Calculated properties

Formula; Symmetry; Case; Functional; Remark; Isotropic hyperfine constant a(²⁹Si) [MHz]; Axial component b of the ²⁹Si hyperfine tensor (A∥ = a + 2b) [MHz]
diamond cubic Si; Fd-3m; Au on Si's site next to Ga on Si's site, charge 0, spin 1, about C3v symmetry, nucleus: Si with 4 Si at 2.35 to 2.36 Å, 5.94 Å from the atom with the most spin, mean of 6 alike; HSE06; "the ground state is unsure; the isotropic part lacks core polarization"; -9.38; -2.23
4H-SiC; P6_3mc; (Cl(C) + F(i)) complex, 4H polytype, charge -1, spin 1/2, on the hexagonal site of C, about C1 symmetry, nucleus: Si with 4 C at 1.85 to 1.88 Å, 2.65 Å from the atom with the most spin; PBEsol on HSE06 geometries; the isotropic part lacks core polarization; -38.6; -1.13
beta-Si3N4; -; Tc(Si), charge +1, spin 1, about Cs symmetry, nucleus: Si with 4 N at 1.72 to 1.75 Å, 3.09 Å from the atom with the most spin, mean of 2 alike; HSE06; the isotropic part lacks core polarization; -8.39; -0.86
HfSiO4; I41/amd; Al on Si's site next to F on O's site, charge -1, spin 1/2, about Cs symmetry, nucleus: Si with 4 O at 1.60 to 1.63 Å, 3.64 Å from the atom with the most spin, mean of 2 alike; r2SCAN on HSE06 geometries; "this charge is never the stable one; the isotropic part lacks core polarization"; -1.83; -1.10
zinc blende BN; -; (O(N) + Si(B)) complex, charge +1, spin 1/2, about Cs symmetry, nucleus: Si with 1 O at 1.66 Å and 3 N at 1.69 to 1.75 Å, part of the defect, 2.54 Å from the atom with the most spin; PBEsol on HSE06 geometries; "this charge is never the stable one; the isotropic part lacks core polarization"; -117; -18.0
orthorhombic Si2N2O; Cmc2_1; Co(Si), charge 0, spin 5/2, about C1 symmetry, nucleus: Si with 1 O at 1.62 Å and 3 N at 1.71 to 1.73 Å, 3.06 Å from the atom with the most spin; r2SCAN on HSE06 geometries; the isotropic part lacks core polarization; -1.61; -0.61
α-quartz SiO2; P3_221; (Al(Si) + Li(i)) complex, charge +1, spin 1/2, about C1 symmetry, nucleus: Si with 4 O at 1.60 to 1.64 Å, 3.85 Å from the atom with the most spin; DD-PBE0 on HSE06 geometries; "HSE06, which gave the structure, may spread the hole too far; the isotropic part lacks core polarization"; 2.42; -0.42
wurtzite AlN; P63mc; Sc on Al's site next to Si on Al's site, charge 0, spin 1/2, about C1 symmetry, nucleus: Si with 4 N at 1.71 to 1.79 Å, part of the defect, 3.18 Å from the atom with the most spin; DD-PBE0 on HSE06 geometries; the isotropic part lacks core polarization; -36.0; -1.77
GaAs; -; (Si(Ga) + Va(Ga)) complex, charge 0, spin 1, about C1 symmetry, nucleus: Si with 4 As at 2.36 to 2.40 Å, part of the defect, 6.11 Å from the atom with the most spin; HSE06; "the ground state is unsure; the isotropic part lacks core polarization"; -0.98; -0.53
zinc blende Si0.5Ge0.5; F-43m; Tc(Si), an ordered alloy, charge 0, spin 1/2, about D2d symmetry, nucleus: Si with 4 Ge at 2.40 to 2.41 Å, 3.93 Å from the atom with the most spin, mean of 4 alike; r2SCAN on HSE06 geometries; the isotropic part lacks core polarization; -29.6; -2.96
cubic C; Fd-3m; (Si(C) + C(i)) complex, charge +1, spin 1/2, about Cs symmetry, nucleus: Si with 4 C at 1.74 to 1.78 Å, part of the defect, 2.33 Å from the atom with the most spin; r2SCAN on HSE06 geometries; the isotropic part lacks core polarization; 2.94; -1.56